Calculated properties

1. TaTiC2 (R-3m), (11-20) facet, 6.2 Å thick film: GGA-PBE vacuum work function 4.04 eV
2. ZnCuYP2 (P3m1), Hf_Y center, 1/6 substitution: GGA-PBEsol cell length a 3.905 Å, c-axis length 6.402 Å, average distance from the impurity site to the 12 nearest atoms 2.978 Å, relative variation of the volume per atom -1.585 %
3. zinc-blende ZnS (F-43m), N_S center, 1/16 substitution: r2SCAN+SOC (remark: doubtful) energy of substitution 3.42 eV
4. InGaAsSb (R3m), Sn substituting for In, 1 in 7: PET-MAD-S 1.6 (machine-learned potential) energy of substitution 0.38 eV
5. AgSe (F-43m), neutral Ag_Se center, 32-atom cell, Se-rich growth conditions: PBE+D4 E_form 0.36 eV
6. WMo4C5 (Amm2): r²SCAN electronic DOS in a window of about ±0.4 eV centered on the Fermi energy 0.189 states/eV per atom
7. TaHfC2 (R-3m), F_C center, 1/14 substitution: PET-MAD-S 1.6 (machine-learned potential) energy of substitution -2.28 eV
8. InVO3 (Pnma): r²SCAN electronic DOS in a window of about ±0.4 eV centered on the Fermi energy 0.331 states/eV per atom, spin polarization near the Fermi level 97.70 %, largest atomic spin magnetic moment 1.511 μB
9. spinel magnesium gallium oxide: LDA V/N 10.3 Å^3/atom
10. zinc-blende GaAs (F-43m), (110) surface, 16.3 Å film: PBE0@PBE E_vac − E_CBM 3.67 eV [expt.: electron affinity = 4.07 eV (single crystal, (110) face, photoelectric threshold minus gap)]
11. 1T-iridium ditelluride: PBE+D3(BJ) (remark: doubtful) electronic DOS in a window of about ±0.4 eV centered on the Fermi energy 0.531 states/eV per atom
12. Ge5C3 (P-43m): GGA-PBE formation energy per atom 0.60 eV/atom
13. PtCo2Fe3 (P4/mmm), (110) facet, 7.8 Å thick film: r²SCAN (remark: doubtful: it includes the strain energy of another functional's geometry) surface energy σ 2.45 J/m2
14. SiO2 (I-4), (110) surface, 6.3 Å film: GGA-PBE surface energy σ 1.59 J/m2 [expt.: SiO2 (amorphous, fused silica): mean surface energy = 0.3 J/m² (approximate, solid-vapour)]
15. iron palladium (R-3m): GGA-PBE V/N 14.0 Å^3/atom
16. ordered Ga0.2Al0.8As (Imm2), (100) facet, 6.0 Å thick film: HSE06@PBE E_vac − E_CBM 4.85 eV
17. Cu4RbS3 (P4/mmm), neutral S_i center, pure-element reservoirs, 32-atom supercell: TPSS (remark: doubtful: it includes the strain energy of another functional's geometry) E_form 1.88 eV
18. face-centered cubic elemental lithium: GGA-PBE Poisson's ratio ν_H in the Hill approximation 0.320 [expt.: Li (Im-3m): Poisson's ratio = 0.362]
19. ScGeBiTe4 (R3m): rev-vdW-DF2 calculated smallest valence-to-conduction band gap at the same k-point 0.823 eV
20. ordered Ga0.625Al0.375As (P3m1), neutral Ga_Al center (site 3 of 3), pure-element reservoirs, 48-atom supercell: r²SCAN (remark: doubtful: it includes the strain energy of another functional's geometry) E_form 0.38 eV
21. ilmenite-type zinc metatitanate, (0001) facet, 4.7 Å thick film: TPSS VBM depth below vacuum 5.98 eV
22. PbMgCSe (R3m), (11-20) facet, 3.9 Å thick film: GGA-PBEsol VBM depth below vacuum 5.16 eV
23. ZrPbBr6 (P312), two-dimensional crystal, number of layers: 2: r2SCAN+D3(BJ) E_vac − E_CBM 4.22 eV
24. ReSTe (F-43m): GGA-PBE (remark: doubtful: the gap is so narrow that the bands may be crossed or inverted) calculated smallest valence-to-conduction band gap at the same k-point 0.707 eV
25. B2 AgLi, (110) facet, 9.0 Å thick film: PET-OMat-S (machine-learned potential) surface energy σ 0.59 J/m2
26. RhCo (C2/m), (100) surface, 16.6 Å film: GGA-PBEsol calculated VBM–CBM gap 0.00 eV
27. CdI2-type hafnium(IV) selenide, two-dimensional crystal, 1 ML: LDA E_vac − E_CBM 5.15 eV
28. Na2HgO2 (I4/mmm), neutral Na-on-Hg antisite, 25-atom cell: PBE+D3(BJ) calculated max. energy gap near E_F 1.610 eV, calculated highest occupied to lowest unoccupied eigenvalue gap 0.000 eV
29. Al4Co3 (Cm), (010) facet, 5.4 Å thick film: GGA-PBEsol surface energy σ 2.33 J/m2
30. tantalum(IV) selenide (P6_3/mmc), two-dimensional crystal, 1 ML: optB86b-vdW electronic DOS in a window of about ±0.2 eV centered on the Fermi energy 0.816 states/eV per atom
31. KSb2 (Fd-3m), neutral O_i center, 24-atom simulation cell: LDA (remark: doubtful: the k-mesh, or the interpolation on it, may be too coarse) electronic DOS in a window of about ±0.4 eV centered on the Fermi energy 0.282 states/eV per atom
32. Ga2AlB2P5 (R3m), (11-20) surface, 3.6 Å film: GGA-PBE surface energy σ 0.40 J/m2